First-principles data

crystal; symmetry; case; functional; remark; result
Ag3AuBa3; -; (100) film, about 11 Å thick (on the ordered crystal's own axes), with Cd for the outermost Ag; PBEsol; -; average DOS within approximately ±0.2 eV of the Fermi level 0.679 states/eV per atom
Ti2TaCu6; P6/mmm; (11-20) surface, 10.9 Å film; SG4; -; average DOS within approximately ±0.2 eV of the Fermi level 0.761 states/eV per atom
ScHfP2; I41/amd; (110) surface, 3.7 Å film; HISS; doubtful; average DOS within approximately ±0.2 eV of the Fermi level 0.362 states/eV per atom
Ta2W; No. 139; (001) surface plane, 19.5 Å film; HSE06; -; average DOS within approximately ±0.2 eV of the Fermi level 0.625 states/eV per atom
Ge6Mo2W; No. 71; (010) surface plane, 4.1 Å film; optB88-vdW; -; average DOS within approximately ±0.2 eV of the Fermi level 1.243 states/eV per atom
InSTe; No. 63; (110) surface plane, 11.3 Å film; r2SCAN; -; average DOS within approximately ±0.2 eV of the Fermi level 0.209 states/eV per atom
AsPdRh; -; (100) film, about 8 Å thick (on the ordered crystal's own axes), with Cu for the outermost Rh; r2SCAN; -; average DOS within approximately ±0.2 eV of the Fermi level 0.495 states/eV per atom
Au6RhZr2; No. 12; (001) surface plane, 18.7 Å film; r2SCAN; -; average DOS within approximately ±0.2 eV of the Fermi level 0.436 states/eV per atom
As3Y2Zr; No. 139; (100) surface plane, 8.0 Å film; LDA; -; average DOS within approximately ±0.2 eV of the Fermi level 0.399 states/eV per atom
Ga2In3Mg4; No. 12; (100) surface plane, 9.2 Å film; MS-B86bl; doubtful; average DOS within approximately ±0.2 eV of the Fermi level 0.481 states/eV per atom
Nb5S2; No. 139; (110) surface plane, 11.8 Å film; r2SCAN+rVV10; -; average DOS within approximately ±0.2 eV of the Fermi level 0.732 states/eV per atom
Ge4Pd2Pt; No. 166; (10-11) surface plane, 13.5 Å film; r2SCAN; -; average DOS within approximately ±0.2 eV of the Fermi level 0.360 states/eV per atom
IrNi4; No. 87; (110) surface plane, 11.9 Å film; r2SCAN; -; "average DOS within approximately ±0.2 eV of the Fermi level 1.193 states/eV per atom; degree of spin polarisation around E_F -48.13 %; maximum site-projected spin moment 0.928 μ_B"
AgCo2Cu; No. 160; (11-20) surface plane, 3.9 Å film; r2SCAN+rVV10; -; "average DOS within approximately ±0.2 eV of the Fermi level 0.471 states/eV per atom; degree of spin polarisation around E_F -44.91 %; maximum site-projected spin moment 2.068 μ_B"
Zr3Mn2Zn; P4/mmm; (110) surface, 4.5 Å film; r2SCAN; -; "average DOS within approximately ±0.2 eV of the Fermi level 0.835 states/eV per atom; degree of spin polarisation around E_F -35.99 %; maximum site-projected spin moment 2.935 μ_B"
In2Ga2N3As; Cm; -; HSE06; -; average DOS within approximately ±0.2 eV of the Fermi level 0.091 states/eV per atom